Relaxed structures from a DFT study of these cases:
- C on Ga's site with added H near the interface of Si3N4 on the polar faces of GaN
- C on Ga's site near the interface of Si3N4 on the polar faces of GaN

They can include metastable forms and reference structures, such as a clean host or a free molecule. Learned potentials proposed many of the starting structures, and made any amorphous part.

A periodic cell (CGa74H22N146Si50, charge +2), relaxed in HSE06:
293
Lattice="11.4786 0 0 -0.4415 11.4701 0 -0.2932 -0.2245 23.9293" pbc="T T T"
H 7.256 10.302 0.028
N 10.158 1.236 0.451
N 0.028 6.637 0.538
N 9.183 4.412 0.687
N 6.993 1.971 0.838
N 3.839 2.719 0.843
N 0.761 3.574 0.838
N 6.13 4.988 0.769
N 10.539 9.643 0.808
N 4.308 11.087 0.778
N 1.685 0.439 0.882
N 3.055 5.784 0.909
N 8.307 7.365 0.94
N 5.265 8.083 0.923
N 2.166 8.864 0.856
N 7.419 10.405 1.018
Ga 8.74 2.508 1.256
Ga 9.229 10.979 1.328
Ga 0.401 1.69 1.365
Ga 5.689 3.182 1.416
Ga 10.95 4.883 1.417
Ga 4.753 6.267 1.433
Ga 1.776 7.037 1.375
Ga 10.135 7.846 1.359
Ga 0.841 10.189 1.409
Ga 6.531 0.272 1.455
Ga 3.381 0.905 1.457
Ga 2.58 4.086 1.474
Ga 7.845 5.568 1.463
Ga 3.917 9.343 1.512
Ga 7.001 8.62 1.576
N 8.796 2.518 3.287
N 10.962 4.845 3.349
N 10.103 7.857 3.332
N 9.216 10.948 3.316
N 6.534 0.198 3.418
N 3.478 0.957 3.416
N 0.352 1.756 3.352
N 5.651 3.274 3.385
N 2.564 4.012 3.426
N 7.873 5.561 3.394
N 4.812 6.328 3.416
N 1.684 7.101 3.373
N 3.907 9.37 3.439
N 0.815 10.131 3.389
N 7.003 8.62 3.486
Ga 1.682 0.465 3.983
Ga 10.089 1.248 3.995
Ga 7.01 2.004 3.952
Ga 3.898 2.745 4.03
Ga 0.795 3.524 4.004
Ga 9.208 4.28 3.99
Ga 6.102 5.04 4.033
Ga 3.016 5.82 3.989
Ga -0.057 6.611 4.027
Ga 8.35 7.343 4.028
Ga 2.118 8.868 4.041
Ga 10.528 9.66 3.982
Ga 7.455 10.433 4.023
Ga 5.232 8.094 4.079
Ga 4.343 11.166 4.064
N 7.001 1.993 5.939
N 1.686 0.475 5.971
N 10.088 1.237 5.97
N 3.897 2.759 5.989
N 0.795 3.533 5.976
N 9.207 4.292 5.962
N 6.114 5.049 5.99
N 3.005 5.829 5.977
N -0.08 6.598 5.992
N 8.345 7.355 5.988
N 5.236 8.108 6.03
N 2.123 8.88 6.008
N 10.528 9.666 5.954
N 7.454 10.414 5.993
N 4.339 11.167 6.017
Ga 6.557 0.215 6.599
Ga 3.445 0.98 6.616
Ga 0.376 1.747 6.617
Ga 8.753 2.501 6.578
Ga 5.67 3.252 6.587
Ga 2.571 4.038 6.595
Ga 10.968 4.808 6.607
Ga 7.88 5.57 6.581
Ga 4.772 6.311 6.606
Ga 1.687 7.096 6.624
Ga 10.101 7.905 6.599
Ga 7.015 8.627 6.61
Ga 3.893 9.38 6.62
Ga 0.806 10.173 6.623
Ga 9.216 10.928 6.616
N 8.744 2.504 8.541
N 6.55 0.191 8.576
N 3.453 0.984 8.581
N 0.384 1.752 8.604
N 5.665 3.251 8.55
N 2.568 4.038 8.565
N 10.967 4.825 8.598
N 7.878 5.593 8.552
N 4.762 6.3 8.568
N 1.647 7.099 8.616
N 10.108 7.962 8.574
N 7.034 8.608 8.605
N 3.891 9.356 8.573
N 0.814 10.179 8.613
N 9.219 10.93 8.592
Ga 9.179 4.289 9.129
Ga 6.107 5.03 9.147
Ga 5.237 8.084 9.143
Ga 10.082 1.253 9.187
Ga 6.98 1.982 9.18
Ga 3.893 2.77 9.206
Ga 0.83 3.533 9.224
Ga 2.982 5.815 9.201
Ga -0.141 6.637 9.171
Ga 8.398 7.352 9.153
Ga 2.123 8.886 9.221
Ga 7.456 10.413 9.196
Ga 4.316 11.15 9.171
Ga 1.716 0.477 9.274
Ga 10.552 9.726 9.305
N 10.061 1.292 11.13
N 9.154 4.309 11.066
N 6.108 5.002 11.11
N 5.301 8.037 11.086
N 4.274 11.088 11.114
N 6.969 1.954 11.157
N 3.886 2.796 11.168
N 0.822 3.561 11.228
N 2.921 5.848 11.157
N 11.055 6.738 11.221
N 8.669 7.308 11.189
N 2.128 8.853 11.187
N 7.466 10.388 11.18
N 1.748 0.486 11.263
N 10.613 9.959 11.38
Ga 6.467 0.148 11.717
Ga 8.736 2.539 11.707
Ga 10.901 4.756 11.684
Ga 4.752 6.264 11.711
Ga 7.044 8.606 11.724
Ga 3.949 9.277 11.742
Ga 0.356 1.729 11.844
Ga 5.648 3.212 11.787
Ga 7.818 5.504 11.766
Ga 1.618 7.118 11.834
H 10.362 9.071 11.789
Ga 3.514 0.999 11.856
Ga 2.591 4.074 11.934
C 9.898 7.224 11.853
Ga 9.108 11.105 11.921
Ga 1.005 10.196 12.042
N 9.926 7.522 13.195
H 3.789 1.136 13.445
H 0.203 1.529 13.383
N 6.103 0 13.546
N 8.933 2.92 13.556
N 10.792 5.112 13.595
N 4.986 6.077 13.595
N 6.953 8.219 13.558
N 8.042 5.694 13.665
N 1.389 7.133 13.725
N 4.051 8.666 13.73
N 2.93 4.268 13.8
N 9.025 -0.003 13.947
N 5.565 3.124 13.865
H -0.04 4.431 14.045
N 1.573 9.809 13.958
H 6.53 3.374 14.103
Si 9.133 4.511 14.121
Si 8.318 7.341 14.092
H 4.266 9.597 14.118
Si -0.182 6.723 14.204
Si 5.458 7.579 14.192
Si 4.533 4.623 14.364
H 0.466 2.609 14.493
Si 2.389 8.339 14.492
H 9.322 10.979 14.506
Si 5.576 1.324 14.579
Si 6.949 11.194 14.624
Si 8.829 1.706 14.74
N 0.551 3.374 15.163
N 7.244 1.373 15.282
Si 2.174 3.891 15.278
Si 0.912 10.593 15.26
N 1.526 0.797 15.502
N 8.522 7.899 15.736
N 10.686 10.625 15.661
N 3.372 2.729 15.838
N 9.201 4.285 15.774
N 4.651 0.448 15.896
N 10.105 1.812 15.911
N -0.422 6.784 15.926
N 5.714 7.633 15.888
N 6.588 10.165 15.902
N 4.691 4.823 16.084
Si 10.62 3.427 16.196
N 2.819 8.026 16.154
Si -0.093 0.782 16.283
Si 3.023 1.17 16.286
H 9.038 5.065 16.398
N 1.939 5.255 16.378
Si 7.057 8.592 16.401
Si 9.804 7.583 16.86
Si 4.394 7.913 16.897
N 1.3 10.006 16.882
Si 5.274 10.858 16.916
Si 4.527 3.334 16.988
H 6.41 2.048 17.063
Si 0.484 5.743 17.131
Si 3.431 5.387 17.2
Si -0.352 10.181 17.292
N 4.256 9.559 17.507
N 11.075 4.216 17.607
Si 2.523 9.149 17.6
N 5.678 2.342 17.712
H 6.809 6.027 17.819
N 2.583 1.354 17.923
N 10.292 8.901 17.902
N -0.134 0.296 17.992
N 9.391 6.423 18.035
N 4.061 6.69 18.088
N 7.114 8.754 18.115
N 6.84 0.109 18.157
N 3.481 3.996 18.191
H 2.055 0.607 18.348
N 0.592 6.759 18.538
H 8.722 2.146 18.751
Si 7.928 5.979 18.776
Si 2.673 2.722 18.946
Si 7.374 10.355 18.858
N 9.673 2.204 19.099
Si 10.07 3.885 19.057
Si 5.895 1.271 19.15
N 8.366 4.423 19.333
Si 10.562 6.511 19.339
N 2.112 8.838 19.319
Si 10.376 0.676 19.418
N 8.982 10.667 19.472
Si 10.102 9.288 19.617
Si 6.508 8.114 19.696
Si 4.277 6.269 19.817
N 4.98 -0.077 19.943
Si 1.594 7.26 19.916
N 1.303 3.025 19.971
N 3.832 2.279 20.108
N 10.941 4.989 20.056
N 5.423 4.895 20.166
N 2.555 5.857 20.244
N 7.5 6.847 20.222
N 4.9 7.919 20.245
N 9.885 7.763 20.282
N 6.645 9.742 20.291
N 6.409 2.476 20.354
Si 7.114 4.047 20.436
N 2.141 0.315 20.5
Si 1.13 4.656 20.611
N -0.026 9.883 20.551
Si 1.722 10.058 20.566
Si 3.777 0.719 20.8
Si 4.903 3.354 20.758
Si 4.786 9.732 20.789
N 10.994 0.924 21.135
Si 1.134 1.594 21.059
H -0.387 10.69 21.076
N 0.686 7.357 21.521
Si 8.692 7.359 21.454
H 0.141 8.216 21.473
N 3.145 9.883 21.654
Si 7.266 10.08 21.9
N 8.376 0.267 22.143
N 7.362 4.304 22.172
N 0.772 4.828 22.317
N 9.546 6.021 22.35
N 8.202 8.729 22.302
N 4.521 3.624 22.414
N 5.536 10.139 22.384
H 7.568 0.812 22.459
N 4.076 0.93 22.474
Si 9.807 1.251 22.506
N 1.677 2.297 22.541
N 10.122 3.027 22.523
H 5.482 6.114 22.562
Si -0.17 6.233 22.636
Si 8.969 4.393 22.838
Si 5.784 4.719 22.945
Si 3.43 2.399 23.049
Si 0.38 3.351 23.043
Si 4.06 10.82 22.953
H 10.184 9.405 23.718
H 5.012 7.911 23.834
H 1.93 8.646 23.766
H 7.963 7.298 23.859

A periodic cell (CGa74H22N146Si50, charge +1, net moment 1 μB), relaxed in HSE06:
293
Lattice="11.4786 0 0 -0.4415 11.4701 0 -0.2932 -0.2245 23.9293" pbc="T T T"
H 7.247 10.299 0.02
N 10.165 1.223 0.442
N 0.031 6.62 0.538
N 9.187 4.395 0.679
N 6.996 1.956 0.81
N 3.843 2.705 0.837
N 0.766 3.556 0.832
N 6.134 4.971 0.76
N 2.169 8.847 0.834
N 10.541 9.625 0.79
N 4.307 11.081 0.775
N 1.69 0.42 0.864
N 3.06 5.763 0.878
N 8.309 7.346 0.925
N 5.265 8.067 0.889
N 7.42 10.395 1.008
Ga 8.74 2.49 1.244
Ga 10.137 7.828 1.346
Ga 9.234 10.962 1.313
Ga 6.531 0.263 1.444
Ga 3.382 0.892 1.449
Ga 0.407 1.672 1.351
Ga 5.694 3.163 1.404
Ga 10.953 4.861 1.407
Ga 7.848 5.548 1.449
Ga 4.756 6.251 1.411
Ga 1.786 7.017 1.355
Ga 0.843 10.17 1.39
Ga 2.586 4.071 1.463
Ga 6.999 8.604 1.546
Ga 3.921 9.328 1.485
N 0.357 1.728 3.331
N 8.798 2.49 3.264
N 10.97 4.811 3.329
N 1.698 7.072 3.343
N 10.108 7.829 3.314
N 9.221 10.922 3.301
N 6.532 0.183 3.398
N 3.48 0.933 3.402
N 5.656 3.245 3.367
N 2.574 3.984 3.407
N 7.876 5.529 3.369
N 4.82 6.302 3.382
N 3.915 9.351 3.406
N 0.816 10.106 3.371
N 7 8.598 3.451
Ga 1.687 0.442 3.966
Ga 10.094 1.228 3.976
Ga 7.014 1.981 3.951
Ga 3.906 2.718 4.025
Ga 0.807 3.492 3.989
Ga 9.212 4.251 3.97
Ga 6.103 5.012 4.013
Ga 3.031 5.788 3.972
Ga -0.042 6.575 3.993
Ga 8.341 7.313 3.991
Ga 2.133 8.841 4.003
Ga 10.53 9.629 3.966
Ga 7.448 10.411 3.988
Ga 5.231 8.067 4.051
Ga 4.346 11.142 4.053
N 1.694 0.445 5.949
N 10.097 1.214 5.946
N 7.01 1.967 5.93
N 0.817 3.481 5.949
N 9.218 4.252 5.923
N 3.029 5.784 5.943
N -0.049 6.543 5.942
N 8.325 7.314 5.93
N 7.443 10.395 5.943
N 3.906 2.722 5.979
N 6.114 5.009 5.954
N 5.23 8.076 5.988
N 2.146 8.848 5.957
N 10.527 9.62 5.959
N 4.343 11.139 6.002
Ga 10.088 7.8 6.518
Ga 9.187 10.917 6.548
Ga 6.557 0.192 6.598
Ga 3.452 0.948 6.62
Ga 0.384 1.709 6.618
Ga 8.761 2.477 6.582
Ga 5.676 3.225 6.589
Ga 2.583 4.004 6.592
Ga 10.983 4.75 6.573
Ga 7.88 5.524 6.554
Ga 4.792 6.279 6.596
Ga 1.725 7.061 6.579
Ga 7.005 8.605 6.571
Ga 3.906 9.35 6.614
Ga 0.847 10.136 6.553
N 8.766 2.465 8.54
N 5.669 3.213 8.543
N 10.999 4.749 8.527
N 7.883 5.528 8.483
N 4.8 6.271 8.546
N 1.728 7.071 8.528
N 10.098 7.806 8.484
N 7.005 8.619 8.509
N 6.554 0.174 8.566
N 3.439 0.939 8.582
N 0.39 1.694 8.6
N 2.582 4 8.556
N 3.891 9.337 8.558
N 0.826 10.12 8.573
N 9.202 10.894 8.551
Ga 10.524 9.592 8.805
Ga 9.207 4.278 9.119
Ga -0.036 6.55 9.088
Ga 5.249 8.064 9.146
Ga 10.091 1.209 9.207
Ga 6.995 1.96 9.191
Ga 3.901 2.73 9.21
Ga 0.844 3.485 9.234
Ga 6.138 4.995 9.162
Ga 3.031 5.78 9.194
Ga 8.312 7.316 9.159
Ga 2.142 8.833 9.232
Ga 7.436 10.373 9.21
Ga 4.324 11.123 9.178
Ga 1.704 0.417 9.291
N 9.211 4.324 11.049
N 0.01 6.552 11.014
N 8.311 7.339 11.01
N 10.067 1.23 11.148
N 6.146 4.956 11.116
N 3.016 5.798 11.144
N 5.252 8.045 11.081
N 4.281 11.083 11.119
N 6.997 1.95 11.163
N 3.895 2.742 11.167
N 0.842 3.501 11.238
N 2.135 8.843 11.2
N 7.447 10.401 11.182
N 1.709 0.39 11.272
H 10.706 7.146 11.298
Ga 10.966 4.816 11.646
Ga 6.47 0.15 11.731
Ga 8.767 2.571 11.701
Ga 7.895 5.651 11.68
Ga 4.825 6.244 11.701
Ga 7.063 8.55 11.684
Ga 3.955 9.267 11.742
Ga 5.666 3.207 11.773
Ga 1.709 7.055 11.814
Ga 3.494 0.96 11.857
Ga 0.36 1.692 11.86
Ga 2.618 4.044 11.921
Ga 9.038 11.1 12.016
N 10.56 9.827 12.225
Ga 1.058 10.133 12.174
C 9.945 8.936 12.9
H 3.703 1.103 13.444
H 0.221 1.508 13.403
N 6.104 0.051 13.572
N 8.956 2.973 13.556
N 10.813 5.245 13.578
N 8.126 5.798 13.625
N 5.026 6.097 13.605
N 10.027 7.879 13.645
N 6.97 8.285 13.597
N 1.445 7.167 13.739
N 2.948 4.289 13.799
N 4.084 8.682 13.753
N 5.564 3.137 13.873
N 9 0.062 13.993
H -0.006 4.574 14.021
N 1.66 9.838 14.045
H 6.535 3.387 14.089
Si 9.173 4.59 14.083
H 4.303 9.619 14.122
Si 8.331 7.406 14.158
Si 5.495 7.605 14.2
Si -0.121 6.815 14.283
Si 4.551 4.651 14.363
H 0.453 2.668 14.453
Si 2.445 8.352 14.522
H 9.308 11.04 14.525
Si 5.59 1.368 14.608
Si 6.939 11.231 14.662
Si 8.822 1.769 14.754
N 0.553 3.424 15.133
N 7.241 1.423 15.322
Si 2.182 3.915 15.27
Si 0.931 10.612 15.307
N 1.522 0.82 15.531
N 9.226 4.336 15.743
N 10.695 10.64 15.688
N 3.372 2.748 15.848
N 8.481 7.879 15.84
N 4.654 0.474 15.92
N 10.11 1.85 15.923
N 5.705 7.653 15.911
N 6.586 10.192 15.937
N -0.384 6.799 16.002
N 4.699 4.838 16.093
Si 10.632 3.468 16.176
N 2.823 8.033 16.197
Si -0.1 0.804 16.297
Si 3.026 1.191 16.298
H 9.05 5.106 16.373
N 1.949 5.263 16.397
Si 7.04 8.606 16.44
Si 9.808 7.592 16.902
Si 4.398 7.928 16.924
N 1.304 10.033 16.933
Si 5.27 10.876 16.939
Si 4.533 3.349 16.994
H 6.413 2.064 17.078
Si 3.443 5.402 17.208
Si 0.499 5.75 17.165
Si -0.353 10.2 17.32
N 4.257 9.578 17.538
N 11.08 4.219 17.615
Si 2.527 9.161 17.627
N 5.682 2.36 17.729
H 6.82 6.048 17.834
N 2.589 1.367 17.936
N 10.304 8.914 17.94
N -0.144 0.316 18.011
N 9.407 6.43 18.078
N 4.074 6.696 18.112
N 6.847 0.127 18.182
N 3.491 4.011 18.205
N 7.094 8.772 18.151
H 2.055 0.621 18.353
N 0.608 6.754 18.584
H 8.732 2.149 18.719
Si 7.935 5.99 18.794
Si 2.679 2.735 18.95
Si 7.37 10.366 18.883
N 9.66 2.211 19.124
Si 10.069 3.89 19.058
Si 5.899 1.281 19.162
N 8.364 4.428 19.338
N 2.121 8.838 19.347
Si 10.368 0.685 19.43
Si 10.573 6.514 19.374
N 8.981 10.673 19.5
Si 10.108 9.296 19.646
Si 6.508 8.124 19.718
Si 4.284 6.272 19.833
Si 1.608 7.261 19.946
N 4.981 -0.073 19.954
N 1.308 3.029 19.975
N 3.832 2.287 20.116
N 10.941 4.981 20.074
N 5.432 4.899 20.18
N 7.504 6.856 20.241
N 2.568 5.857 20.273
N 9.897 7.769 20.314
N 4.903 7.922 20.272
N 6.644 9.751 20.316
N 6.409 2.479 20.368
Si 7.116 4.047 20.438
N 2.145 0.315 20.504
Si 1.134 4.656 20.619
N -0.021 9.886 20.587
Si 1.725 10.059 20.584
Si 3.778 0.726 20.801
Si 4.906 3.359 20.763
Si 4.788 9.736 20.803
N 10.998 0.928 21.14
Si 1.138 1.595 21.056
H -0.378 10.701 21.1
N 0.696 7.356 21.549
Si 8.694 7.365 21.469
H 0.151 8.216 21.5
N 3.146 9.882 21.672
Si 7.267 10.087 21.915
N 8.375 0.273 22.149
N 7.368 4.301 22.173
N 0.776 4.823 22.323
N 8.204 8.735 22.319
N 4.521 3.626 22.416
N 9.547 6.019 22.358
N 5.537 10.143 22.4
H 7.572 0.818 22.477
N 4.079 0.932 22.475
Si 9.811 1.249 22.506
N 1.681 2.295 22.539
N 10.126 3.024 22.522
H 5.492 6.111 22.564
Si -0.168 6.226 22.642
Si 8.974 4.387 22.835
Si 5.789 4.714 22.94
Si 3.432 2.398 23.046
Si 0.383 3.344 23.04
Si 4.059 10.823 22.955
H 1.93 8.629 23.743
H 10.179 9.385 23.701
H 7.969 7.275 23.845
H 5.008 7.893 23.801

A periodic cell (CGa74H22N146Si50, charge +1, net moment 1 μB), relaxed in HSE06:
293
Lattice="11.4786 0 0 -0.4415 11.4701 0 -0.2932 -0.2245 23.9293" pbc="T T T"
H 7.259 10.303 0.027
N 10.16 1.237 0.45
N 0.029 6.638 0.538
N 9.184 4.413 0.686
N 6.994 1.972 0.833
N 3.84 2.72 0.841
N 0.762 3.575 0.837
N 6.131 4.989 0.768
N 10.539 9.644 0.806
N 4.308 11.088 0.776
N 1.686 0.439 0.877
N 3.056 5.784 0.903
N 8.307 7.365 0.938
N 5.266 8.083 0.919
N 2.167 8.865 0.854
N 7.42 10.406 1.016
Ga 8.74 2.509 1.258
Ga 9.231 10.98 1.329
Ga 0.402 1.691 1.366
Ga 5.69 3.182 1.417
Ga 10.951 4.884 1.418
Ga 4.754 6.267 1.434
Ga 1.777 7.037 1.376
Ga 10.136 7.847 1.36
Ga 0.841 10.19 1.41
Ga 6.532 0.273 1.455
Ga 3.381 0.906 1.457
Ga 2.581 4.088 1.474
Ga 7.846 5.569 1.464
Ga 3.918 9.344 1.511
Ga 7.002 8.621 1.576
N 0.353 1.757 3.349
N 8.797 2.52 3.284
N 10.963 4.846 3.346
N 10.104 7.857 3.329
N 9.217 10.948 3.314
N 6.534 0.2 3.415
N 3.479 0.958 3.413
N 5.652 3.275 3.383
N 2.565 4.013 3.424
N 7.874 5.562 3.392
N 4.813 6.327 3.412
N 1.685 7.1 3.37
N 3.909 9.37 3.435
N 0.816 10.132 3.386
N 7.004 8.621 3.483
Ga 1.683 0.466 3.987
Ga 10.09 1.25 3.998
Ga 7.01 2.004 3.957
Ga 3.899 2.746 4.033
Ga 0.795 3.525 4.008
Ga 9.209 4.282 3.995
Ga 6.103 5.041 4.036
Ga 3.017 5.82 3.994
Ga -0.057 6.612 4.031
Ga 8.351 7.344 4.032
Ga 2.12 8.868 4.042
Ga 10.529 9.659 3.987
Ga 7.455 10.433 4.024
Ga 5.233 8.094 4.08
Ga 4.344 11.166 4.066
N 7.002 1.994 5.938
N 1.687 0.476 5.968
N 10.089 1.239 5.966
N 3.897 2.76 5.988
N 0.796 3.534 5.974
N 9.208 4.294 5.959
N 6.115 5.049 5.987
N 3.006 5.828 5.975
N -0.079 6.599 5.988
N 8.346 7.356 5.984
N 5.237 8.107 6.025
N 2.125 8.88 6.002
N 10.528 9.665 5.953
N 7.453 10.415 5.987
N 4.34 11.168 6.015
Ga 6.558 0.216 6.604
Ga 3.446 0.98 6.622
Ga 0.376 1.748 6.624
Ga 8.755 2.504 6.584
Ga 5.671 3.254 6.593
Ga 2.57 4.039 6.604
Ga 10.969 4.811 6.618
Ga 7.881 5.573 6.591
Ga 4.773 6.311 6.612
Ga 1.687 7.096 6.631
Ga 10.101 7.903 6.615
Ga 7.016 8.627 6.616
Ga 3.894 9.379 6.624
Ga 0.809 10.173 6.625
Ga 9.215 10.929 6.617
N 8.745 2.507 8.54
N 5.665 3.25 8.549
N 7.878 5.598 8.55
N 6.549 0.192 8.574
N 3.454 0.983 8.582
N 0.384 1.751 8.603
N 2.568 4.037 8.567
N 10.971 4.829 8.594
N 4.763 6.3 8.567
N 1.652 7.1 8.606
N 10.108 7.963 8.578
N 7.031 8.611 8.594
N 3.893 9.355 8.571
N 0.821 10.18 8.603
N 9.215 10.935 8.582
Ga 9.182 4.296 9.14
Ga 10.081 1.253 9.194
Ga 6.982 1.983 9.187
Ga 3.894 2.77 9.213
Ga 0.826 3.534 9.239
Ga 6.11 5.03 9.159
Ga 2.982 5.817 9.21
Ga -0.135 6.644 9.207
Ga 8.396 7.359 9.188
Ga 5.241 8.084 9.152
Ga 2.124 8.883 9.227
Ga 7.456 10.411 9.201
Ga 4.317 11.148 9.177
Ga 1.715 0.475 9.281
Ga 10.555 9.734 9.299
N 10.058 1.284 11.133
N 9.155 4.303 11.065
N 6.102 4.991 11.112
N 5.307 8.033 11.089
N 4.276 11.083 11.116
N 6.97 1.95 11.158
N 3.885 2.788 11.171
N 0.819 3.546 11.235
N 2.917 5.848 11.159
N -0.38 6.7 11.211
N 8.611 7.291 11.186
N 2.132 8.849 11.186
N 7.462 10.387 11.178
N 1.747 0.477 11.265
N 10.615 9.957 11.343
H 10.349 9.002 11.638
Ga 6.471 0.141 11.717
Ga 8.739 2.543 11.708
Ga 10.905 4.793 11.674
Ga 7.832 5.54 11.749
Ga 4.751 6.258 11.711
Ga 7.079 8.579 11.719
Ga 3.951 9.266 11.745
Ga 0.354 1.726 11.846
Ga 5.651 3.213 11.784
Ga 1.574 7.109 11.823
C 9.929 7.352 11.831
Ga 3.512 0.991 11.858
Ga 2.585 4.073 11.931
Ga 9.115 11.083 11.909
Ga 0.99 10.178 12.033
N 9.935 7.59 13.266
H 3.79 1.132 13.447
H 0.202 1.515 13.386
N 6.104 0 13.547
N 8.931 2.919 13.558
N 10.782 5.123 13.596
N 4.985 6.077 13.597
N 6.965 8.226 13.569
N 8.031 5.697 13.662
N 1.374 7.128 13.728
N 4.051 8.658 13.731
N 2.934 4.262 13.8
N 9.024 -0.006 13.947
N 5.568 3.121 13.87
H -0.043 4.453 14.035
N 1.576 9.808 13.958
H 6.533 3.376 14.099
Si 9.129 4.522 14.107
Si 8.356 7.345 14.085
H 4.258 9.589 14.12
Si -0.226 6.757 14.193
Si 5.474 7.578 14.186
Si 4.536 4.624 14.362
H 0.46 2.618 14.484
Si 2.38 8.325 14.481
H 9.32 10.971 14.501
Si 5.584 1.324 14.577
Si 6.951 11.186 14.621
Si 8.83 1.704 14.736
N 0.553 3.371 15.168
N 7.246 1.367 15.287
Si 2.172 3.893 15.275
Si 0.912 10.59 15.256
N 1.529 0.794 15.505
N 10.686 10.629 15.664
N 3.369 2.731 15.843
N 9.196 4.286 15.766
N 8.516 7.892 15.754
N 4.653 0.45 15.899
N 10.103 1.814 15.914
N -0.419 6.79 15.939
N 5.711 7.631 15.889
N 6.588 10.164 15.907
N 4.692 4.823 16.086
Si 10.616 3.434 16.187
N 2.815 8.026 16.155
Si -0.091 0.787 16.279
Si 3.025 1.17 16.285
H 9.036 5.072 16.382
N 1.94 5.253 16.384
Si 7.058 8.585 16.398
Si 9.803 7.584 16.861
Si 4.391 7.913 16.89
N 1.299 10.009 16.885
Si 5.274 10.856 16.912
Si 4.528 3.334 16.986
H 6.405 2.043 17.058
Si 0.481 5.752 17.122
Si 3.431 5.387 17.198
Si -0.353 10.184 17.291
N 4.255 9.56 17.509
N 11.07 4.22 17.604
Si 2.522 9.148 17.594
N 5.68 2.343 17.713
H 6.807 6.032 17.825
N 2.587 1.352 17.925
N 10.294 8.904 17.909
N -0.134 0.299 17.994
N 9.391 6.428 18.046
N 4.061 6.691 18.088
N 7.11 8.755 18.118
N 6.842 0.109 18.159
N 3.486 3.998 18.196
H 2.051 0.609 18.344
N 0.593 6.758 18.544
H 8.736 2.144 18.711
Si 7.929 5.983 18.778
Si 2.673 2.723 18.944
Si 7.374 10.353 18.857
Si 10.069 3.888 19.049
Si 5.901 1.271 19.147
N 9.669 2.206 19.104
N 8.363 4.425 19.333
Si 10.563 6.514 19.342
N 2.113 8.839 19.32
Si 10.375 0.678 19.415
N 8.981 10.669 19.477
Si 10.104 9.29 19.617
Si 6.507 8.116 19.694
Si 4.276 6.271 19.813
N 4.981 -0.072 19.945
Si 1.595 7.261 19.915
N 1.3 3.027 19.968
N 3.822 2.285 20.116
N 10.938 4.988 20.058
N 5.424 4.897 20.169
N 2.555 5.858 20.248
N 7.5 6.85 20.226
N 4.9 7.92 20.247
N 9.888 7.766 20.289
N 6.645 9.743 20.293
N 6.405 2.478 20.354
Si 7.113 4.048 20.434
N 2.142 0.315 20.502
Si 1.127 4.657 20.608
N -0.025 9.884 20.557
Si 1.722 10.058 20.564
Si 3.777 0.723 20.799
Si 4.901 3.357 20.757
Si 4.787 9.733 20.788
N 10.994 0.928 21.135
Si 1.134 1.596 21.056
H -0.385 10.693 21.079
N 0.689 7.358 21.526
Si 8.692 7.363 21.454
H 0.143 8.217 21.476
N 3.146 9.884 21.655
Si 7.266 10.082 21.899
N 8.376 0.269 22.146
N 7.363 4.303 22.172
N 0.772 4.829 22.315
N 8.202 8.732 22.305
N 4.523 3.626 22.415
N 9.546 6.023 22.352
N 5.536 10.14 22.385
H 7.57 0.812 22.47
N 4.076 0.932 22.475
Si 9.809 1.252 22.505
N 1.677 2.299 22.54
N 10.122 3.029 22.524
H 5.485 6.114 22.562
Si -0.169 6.234 22.635
Si 8.97 4.394 22.837
Si 5.786 4.719 22.944
Si 3.43 2.401 23.048
Si 0.38 3.352 23.042
Si 4.06 10.821 22.951
H 10.184 9.405 23.716
H 5.012 7.91 23.831
H 1.93 8.646 23.764
H 7.964 7.299 23.857
